With r2SCAN, we obtain for Bi₂CaO₆ (P-31m) a formation energy per atom of -1.48 eV/atom. Calculations on Al₂Zn₂Au₅ (C2/m) with rev-vdW-DF2 (remark: doubtful: it includes the strain energy of another functional's geometry) yield a formation energy per atom of -0.25 eV/atom. With HSE06, we obtain for RuOsTiSi (F-43m) a formation energy per atom of -1.05 eV/atom. With PBEsol, we obtain for PtCaGe (P2₁3) a formation energy per atom of -0.83 eV/atom. Calculations on Pd4Se (P-421c) with HSE06 (remark: doubtful: it includes the strain energy of another functional's geometry) yield a formation energy per atom of -0.34 eV/atom. With rev-vdW-DF2, we obtain for TiSnPtS4Se2 (Cm) a formation energy per atom of -0.72 eV/atom. With HSE06, we obtain for filled Re3B-type V₃PN (remark: doubtful: it includes the strain energy of another functional's geometry) a formation energy per atom of -1.07 eV/atom. Calculations on Pd₇Pt₃ (C2/m) with r2SCAN+SOC (remark: doubtful: it includes the strain energy of another functional's geometry) yield a formation energy per atom of -0.03 eV/atom. With SCAN+rVV10, we obtain for ZnCd₂MgTe₃S (Cm) a formation energy per atom of -0.65 eV/atom. With rev-vdW-DF2, we obtain for Sb₂STe₂ (P2/m) a formation energy per atom of -0.16 eV/atom. Calculations on SnCu₂Tl₂Se₄ (Fmm2) with PBEsol yield a formation energy per atom of -0.27 eV/atom. Calculations on ScGe₃ (Cmcm) with r2SCAN+SOC (remark: doubtful: it includes the strain energy of another functional's geometry) yield a formation energy per atom of -0.39 eV/atom. Calculations on Mg₂Cu₄SiGeSe₃S₅ (Cm) with LDA (remark: doubtful: it includes the strain energy of another functional's geometry) yield a formation energy per atom of -0.62 eV/atom. Calculations on PbCa₄GeO₈ (Cmmm) with SevenNet-l3i5 (machine-learned potential) yield a formation energy per atom of -2.16 eV/atom. With r2SCAN+D3(BJ), we obtain for As9Se2S4 (P-1) a formation energy per atom of -0.03 eV/atom. With PBEsol, we obtain for W₈TaZr₃ (P3m1) a formation energy per atom of -0.06 eV/atom. Calculations on Rb₂TeO₂F₄ (C2/m) with SevenNet-l3i5 (machine-learned potential) yield a formation energy per atom of -2.09 eV/atom. Calculations on NbTaHf (I4mm) with r2SCAN-L (remark: doubtful: it includes the strain energy of another functional's geometry) yield a formation energy per atom of 0.06 eV/atom. Calculations on AlCuFeTi (F-43m) with LDA (remark: doubtful: it includes the strain energy of another functional's geometry) yield a formation energy per atom of -0.34 eV/atom. With PBEsol, we obtain for Al₃Ga₂IrSc₃ (P-62m) a formation energy per atom of -0.81 eV/atom. With r2SCAN, we obtain for CoSc₂SiGe (C2/m) a formation energy per atom of -0.85 eV/atom. With r2SCAN+D3(BJ)-ATM, we obtain for Hf₄Te₅S₃ (Cm) (remark: doubtful: it includes the strain energy of another functional's geometry) a formation energy per atom of -1.30 eV/atom. Calculations on WTiO₃ (C2/m) with r2SCAN+D3(BJ) yield a formation energy per atom of -2.35 eV/atom. With PBEsol, we obtain for FePd2Zn (P4/mmm) a formation energy per atom of -0.29 eV/atom. Calculations on Fe₃GaN₄ (P-43m) with AM05 (remark: doubtful: it includes the strain energy of another functional's geometry) yield a formation energy per atom of -0.07 eV/atom. Calculations on FeMoCr (Cmmm) with vdW-DF (remark: doubtful: it includes the strain energy of another functional's geometry) yield a formation energy per atom of 0.15 eV/atom. With HSE06, we obtain for MoHfN₂ (Pnma) (remark: doubtful: it includes the strain energy of another functional's geometry) a formation energy per atom of -1.15 eV/atom. With PET-OMat-S (machine-learned potential), we obtain for Nb₈Ge (Fmmm) a formation energy per atom of -0.06 eV/atom. With r2SCAN+D3(BJ), we obtain for ReMoSe₄ (Pmmn) a formation energy per atom of -0.46 eV/atom. With PET-OMat-S+D3(BJ) (machine-learned potential), we obtain for Zr2I2BrCl (P1) a formation energy per atom of -1.46 eV/atom. Calculations on Zn₂IrTa (I-4m2) with r2SCAN+D3(BJ)+SOC yield a formation energy per atom of -0.33 eV/atom. Calculations on CuAlSTe (Ama2) with PET-MAD-S 1.6 (machine-learned potential) yield a formation energy per atom of -0.61 eV/atom.